Formula	Space group	System	Theory	Remark	Result
tetragonal Fe2PtPd	P4/mmm, tetragonal	-	DFT-PBE	-	mass density 12.33 g/cm^3; mean nearest-neighbour distance 2.688 Å
tetragonal Cs2RbI3	I4/mmm, tetragonal	uniaxial [001] strain of +3%, laterally clamped	DFT-PBE	-	strain-induced change in total energy 2.830 meV/atom; axial stress under uniaxial loading (tensile positive) 0.472 GPa
stishovite (silica)	-	-	optB88-vdW	-	direction-averaged hole mass mh (harmonic mean) 1.282 m0
cubic Si7C	P-43m, cubic	+1% strain applied along the [001] axis	GFN1-xTB (tight binding)	-	mean atomic volume 19.0 Å³/atom
orthorhombic In2GaP3	Imm2, orthorhombic	-0.8% strain applied along the [010] axis	DFT-PBEsol	-	direction-averaged hole mass mh (harmonic mean) 0.150 m0; strain-induced change in total energy 0.509 meV/atom; axial stress under uniaxial loading (tensile positive) -0.834 GPa
tetragonal Sn2P	I4_1/amd, tetragonal	-	DFT-PBEsol	-	lattice constant a 5.482 Å; cell parameter along the c axis 9.091 Å; mass density 6.524 g/cm^3; mean nearest-neighbour distance 2.750 Å; min. Sn–1NN distance 2.750 Å; maximum distance from Sn to its first-shell neighbors 3.042 Å
Hf4Al2CN	P-3m1	-	SCAN	doubtful: it includes the strain energy of another functional's geometry	E_form -1.00 eV per atom
SrMgSe2	R-3m	-0.75% biaxial strain in the (0001) plane	PET-OMat-S+D3(BJ) (machine-learned potential)	without LO-TO splitting	ω_max(Γ) 263 cm⁻¹